Within DFT-r2SCAN, La3GdO6 in P-3m1 is found to have a formation energy of -3.67 eV/atom. Within r2SCAN+D4, scandium(III) bromide (ScBr3) in P6_3/mmc is found to have a formation energy of -1.84 eV/atom. Experiment gives ScBr3 (R-3) a formation enthalpy of -170 kcal/mol (298 K).